DFT results

- MgGaAlSe2Te2 (C2): r2SCAN VRH shear modulus G 18.91 GPa, Young's modulus (Voigt–Reuss–Hill average) 47.93 GPa, Hill-averaged Poisson ratio 0.267, longitudinal sound velocity vl (polycrystalline) 3.696 km/s, polycrystalline transverse sound velocity 2.083 km/s, Debye temperature from elastic constants 224.4 K
- Ba2Fe2OSe2F2 (I4/mmm): HSE06 largest atomic spin magnetic moment 3.499 Bohr magnetons
- MgZnBi, neutral vacancy on the Zn sublattice in a sheet, 24 atoms per supercell: LDA (remark: doubtful) work function φ 4.38 eV
- LaPo (Fm-3m, cubic): r2SCAN lattice constant a 6.647 Å, volumetric mass density 7.868 g/cc, mean distance to the closest neighbouring atom 3.324 Å, avg. distance from Po to its 6 NNs 3.324 Å
- Cr6FeCoB4 (Amm2): r2SCAN (remark: doubtful: it includes the strain energy of another functional's geometry) enthalpy of mixing ΔH_mix from the Fmm2 end members Cr3FeB2 and Cr3CoB2 33.42 meV atom⁻¹
- SrHOBr (P63mc), (11-20) surface, 10.4 Å film: PBEsol surface formation energy 0.42 J m-2
- Mg2Zn5S7 (R3m), Cd substituting for Zn (site 5 of 5), 1 in 15: HSE06 theoretical largest eigenvalue gap in the neighborhood of the Fermi level 3.384 eV, theoretical E_LUMO − E_HOMO 3.384 eV
- Ni2B (Pnma), neutral O interstitial, 24-atom cell, Ni-rich: HSE06 (remark: doubtful: it includes the strain energy of another functional's geometry) defect formation energy 0.62 eV
- Cs3ClBr2 (P-3m1, trigonal): r2SCAN+SOC (remark: doubtful) hole effective mass (harmonic mean over directions) 2.278 m₀
- Ti10PdPt (C2/m): PBEsol (remark: doubtful: the cell and its end members may not have kept one structure) enthalpy of mixing ΔH_mix from the Cmmm end members Ti5Pd and Ti5Pt -2.105 meV atom⁻¹
- HfS3 (P21/m, monoclinic), S-site In (site 1 of 3), with 16.7% indium: rVV10 theoretical E_LUMO − E_HOMO 0.000 eV
- Co4B3 (C2/c, monoclinic), neutral vacancy on the B sublattice (10-fold site), B-rich limit, 42-atom supercell: SevenNet-l3i5 (machine-learned potential) defect formation energy 1.18 eV
- Hg10SSeTe8 (P1, triclinic), Te-site Bi (site 7 of 8), 1 in every 16 substituted: PBEsol ΔE_sub 1.02 eV
- Ni6ZnGa8 (R-3, rhombohedral): SCAN+rVV10 average DOS within approximately ±0.4 eV of the Fermi level 0.297 states/eV per atom
- YNi2In (P63/mmc, hexagonal), neutral Y-on-In antisite, 32-atom cell, chemical potentials of the pure elements: N12 (remark: doubtful: it includes the strain energy of another functional's geometry) defect formation energy 0.54 eV
- Sb2Se2Te (R-3m, rhombohedral): HSE06 theoretical largest eigenvalue gap in the neighborhood of the Fermi level 0.826 eV, theoretical E_LUMO − E_HOMO 0.826 eV
- CsRbH2 (P4/mmm, tetragonal), Cs-site K, 1 in every 8 substituted: MACE-MPA-0 (machine-learned potential) ΔE_sub 0.12 eV
- Ba4ZnAl (P4/mmm), neutral Al-on-Zn antisite, 24-atom cell: r2SCAN average outward displacement of the defect's nearest neighbors 0.010 Å, maximum host-atom displacement 0.010 Å
- CdZn4O5 (I-4m2), Cu substituting for Zn (site 1 of 2), 1 in 20: HLE16 (remark: doubtful) theoretical largest eigenvalue gap in the neighborhood of the Fermi level 1.427 eV
- VSe5 (Cmcm, orthorhombic): HSE12s (remark: doubtful: the k-mesh, or the interpolation on it, may be too coarse) average DOS within approximately ±0.4 eV of the Fermi level 0.126 states/eV per atom
- MgAu2F8 (C2/m, monoclinic), 2D form, layer number N = 1: HSE06+D3 theoretical band gap 4.16 eV
- WMo5Al2 (P-4m2), Mn substituting for W, 1 in 4: LDA (remark: doubtful: it includes the strain energy of another functional's geometry) ΔE_sub 0.32 eV
- (100)-oriented SrCo2N2 surface (I4/mcm, tetragonal), 12.0 Å slab: r2SCAN surface formation energy 2.11 J m-2
- stibnite Sb2S3 (Pnma, orthorhombic): r2SCAN+D3(BJ) hole effective mass (harmonic mean over directions) 0.639 m₀